With DFT (r2SCAN), we obtain for Y6GeAs5 [C2/m, No. 12] a C11 of 138 GPa, a C12 of 43.0 GPa, a C13 of 57.1 GPa, a C22 of 138 GPa, a C23 of 58.0 GPa and a C33 of 122 GPa. Calculations on Ba8PdPt2In [P2/m, No. 10] with DFT (r2SCAN) yield a g(EF) of 0.51 per eV per atom. With DFT (r2SCAN), we obtain for K2Ag2PuS4 [C2/m, No. 12] an energy separation to the next valence band of the same spin of 0.00 eV. With DFT (r2SCAN), we obtain for Pt13Ag3 [Amm2, No. 38] an avg. Bader vol. (Pt) of 16.0 Å3 and an avg. Bader vol. (Ag) of 13.6 Å3. With DFT (r2SCAN), we obtain for LaYRu [P-62m, No. 189] an abs. cross section per particle volume (small sphere in water, 400–700 nm) of 12 μm²/μm³ and an abs. cross section per particle volume (small sphere in water, 700–1350 nm) of 3.9 μm²/μm³. Calculations on pyrochlore Nd2Ir2O7 with DFT (r2SCAN) yield a ⟨μ_spin(Ir)⟩ including induced moments of 0.93 Bohr magnetons. Calculations on Ag4Zn15Al [P4/mmm, No. 123] with DFT (r2SCAN) yield a hyperbolic window width of 0.00 eV and an absorptive part ε2 of the interband dielectric function averaged from 800 to 2500 nm of 64. Calculations on Sr2RhAu3In4 [P-4m2, No. 115] with DFT (r2SCAN) yield an electric field gradient (EFG) Vzz at strontium nuclei of 0.92 ×10²¹ V/m², a η of the EFG at Sr of 0.25, an absolute value of eQV_zz/h at the strontium nucleus of 6.76 MHz and a highest Sr NQR frequency of 1.12 MHz. Calculations on CsBeP [C2/m, No. 12] with hybrid DFT (HSE06) yield a calculated minimum direct energy gap of 2.80 eV and a calculated SOC-corrected band gap of 2.48 eV. With r²SCAN+U, we obtain for MgMnInO4 [P4_122, No. 91] a dNN(Mn–O) of 1.94 Å, a dNN(Mg–O) of 1.97 Å and a dNN(In–O) of 2.11 Å. Calculations on CoZn3 [I4/mmm] with DFT (r2SCAN) yield a dNN(Co–Zn) of 2.54 Å and a Zn–Zn nearest-neighbor distance of 2.57 Å. With r²SCAN+rVV10, we obtain for Na2CaUSe4 [P2/m, No. 10] an avg. Bader vol. (Na) of 9.6 Å3, an avg. Bader vol. (Ca) of 13.7 Å3, an avg. Bader vol. (U) of 20.9 Å3 and an avg. Bader vol. (Se) of 38.2 Å3.